With PET-OMAD-S (machine-learned potential), we obtain for ordered In0.8Al0.1Ga0.1P0.6As0.4 [#5] (remark: without LO-TO splitting) a highest optical phonon frequency at Γ of 368 cm-1. With DFT (PBEsol), we obtain for In2Ga3P5 [Imm2] (-0.8% biaxial strain in the (100) plane) a reciprocal of the direction-averaged inverse hole effective mass of 0.202 m_e, a total energy per atom referenced to zero strain of 1.440 meV/atom and an average of the two in-plane principal stresses (tension taken as positive) of -1.313 GPa.